Simulation summary

Crystal & Space group & Case & Functional & Remark & Defect formation energy [eV] \\
\hline
Ge$_{2}$Sb$_{4}$STe$_{7}$ & Cm & neutral H interstitial, pure-element reservoirs, 42-atom supercell & r2SCAN+rVV10 & doubtful: it includes the strain energy of another functional's geometry & 0.35 \\
ZrTi$_{3}$C$_{2}$S$_{2}$ & P3m1 & neutral Ti vacancy (site 3 of 3), pure-element reservoirs, 32-atom supercell & PET-OMat-S (machine-learned potential) & - & 4.42 \\
Ti$_{6}$ZnBi & Pm-3 & neutral Bi on the Zn site, pure-element reservoirs, 32-atom supercell & PET-OMat-S (machine-learned potential) & - & -0.02 \\
LiIrBi2O6 & R3 & neutral O vacancy (next to 1 Ir), 30-atom cell, from the pure elements & MACE-MPA-0 (machine-learned potential) & - & 2.64 \\
W3Ni2N & P4132 & neutral W vacancy, 24-atom cell, from the pure elements & r²SCAN & - & 2.19 \\
AgZnIn & P3m1 & neutral Ag vacancy, 27-atom cell, from the pure elements & GGA-PBEsol & - & 0.62 \\
Pb$_{2}$HfTiO$_{6}$ & Cm & neutral Pb vacancy (site 1 of 2), pure-element reservoirs, 30-atom supercell & SevenNet-l3i5 (machine-learned potential) & - & 3.63 \\
LaZnAl$_{2}$Si & I4mm & neutral Si on the Zn site, pure-element reservoirs, 25-atom supercell & MACE-MPA-0 (machine-learned potential) & - & 0.40 \\
Sr2CaZn3Sn4 & P-4m2 & neutral Sr vacancy, 30-atom cell, from the pure elements & HSE & doubtful: it includes the strain energy of another functional's geometry & 3.18 \\
Zr3PbO8 & I-42m & neutral O vacancy (4-fold site), 24-atom cell, from the pure elements & r2SCAN+rVV10 & - & 1.96 \\
Ra2PdO3 & Immm & neutral O vacancy (next to 1 Pd), 30-atom cell, from the pure elements & HSE & doubtful: it includes the strain energy of another functional's geometry & 3.44 \\
Sc$_{4}$InGa$_{3}$N$_{8}$ & P3m1 & neutral N vacancy (site 7 of 8), pure-element reservoirs, 48-atom supercell & HSE & doubtful: it includes the strain energy of another functional's geometry & 3.43 \\
Cs2NaMnH6 & P-3m1 & neutral H vacancy, 30-atom cell, from the pure elements & AM05 & doubtful: it includes the strain energy of another functional's geometry & 1.30 \\
YScCu & P4/nmm & neutral Y-on-Sc antisite, 24-atom cell, from the pure elements & BLYP & doubtful: it includes the strain energy of another functional's geometry & 0.43 \\
HfTiGe$_{2}$O$_{8}$ & Imm2 & neutral Ge vacancy (site 1 of 2), pure-element reservoirs, 24-atom supercell & LDA & doubtful: it includes the strain energy of another functional's geometry & 11.56 \\
ordered Zr$_{0.875}$Ti$_{0.125}$N & P4/mmm & neutral N vacancy (site 3 of 4), pure-element reservoirs, 32-atom supercell & LDA & doubtful: it includes the strain energy of another functional's geometry & 3.85 \\
VCo$_{4}$Al$_{5}$ & P4/mmm & neutral Co vacancy (site 2 of 2), pure-element reservoirs, 40-atom supercell & GGA-PBEsol & - & 1.38 \\
FeRh2Al3 & P4/mmm & neutral Rh vacancy, 24-atom cell, from the pure elements & HSE & doubtful: it includes the strain energy of another functional's geometry & 3.08 \\
Cd$_{3}$Hg$_{3}$S$_{5}$Te & P3m1 & neutral Cd vacancy (site 2 of 3), pure-element reservoirs, 36-atom supercell & HSE & doubtful: it includes the strain energy of another functional's geometry & 4.37 \\
RaPdO$_{3}$ & P6$_{3}$mc & neutral Ra vacancy, pure-element reservoirs, 30-atom supercell & LDA & doubtful: it includes the strain energy of another functional's geometry & 8.46 \\
TiPdNiAl & F-43m & neutral Ni vacancy, 32-atom cell, from the pure elements & mBEEF & - & 1.33 \\
SrCaPb2Te4 & P2/m & neutral Cu interstitial, 32-atom cell, from the pure elements & r²SCAN & - & 2.02 \\
Sc$_{2}$HfIn$_{3}$ & P4/mmm & neutral Sc vacancy, pure-element reservoirs, 24-atom supercell & r²SCAN & - & 1.24 \\
ScSe (scandium monoselenide) & P6$_{3}$/mmc & neutral Se vacancy (site 2 of 2), 32-atom host supercell, Sc-rich regime & GGA-PBEsol & - & 0.84 \\
Y$_{2}$Ni$_{4}$SnGe$_{3}$ & P-4m2 & neutral Ge on the Ni site (site 2 of 3), pure-element reservoirs, 30-atom supercell & vdW-DF-C09 & doubtful: it includes the strain energy of another functional's geometry & 0.85 \\
Sr$_{2}$PtH$_{4}$ & I4/mmm & neutral H vacancy (12-fold site), pure-element reservoirs, 35-atom supercell & r²SCAN & - & 0.43 \\
Mg3Sn2ZnO6 & Pm & neutral Sn vacancy (site 1 of 2), 24-atom cell, from the pure elements & MACE-MPA-0+D3(BJ) (machine-learned potential) & - & 1.24 \\
BaCuCrAs2 & I-4m2 & neutral Cr vacancy, 25-atom cell, from the pure elements & r2SCAN+rVV10 & doubtful: it includes the strain energy of another functional's geometry & 1.32 \\
InSbSeTe2 & - & neutral Se vacancy in a sheet, 35-atom cell, from the pure elements & GGA-PBEsol & doubtful & 1.76 \\
Y$_{6}$In$_{2}$CO & Fm-3m & neutral interstitial C, pure-element reservoirs, 30-atom supercell & HSE & doubtful: it includes the strain energy of another functional's geometry & 0.88 \\
Zr$_{3}$PtN & Cmcm & neutral N vacancy, pure-element reservoirs, 30-atom supercell & PET-MAD-S 1.6 (machine-learned potential) & - & 4.59 \\
Ti2VMo5N4 & Pmm2 & neutral N vacancy (next to 5 Mo and 1 V), 24-atom cell, from the pure elements & LDA & doubtful: it includes the strain energy of another functional's geometry & 2.63 \\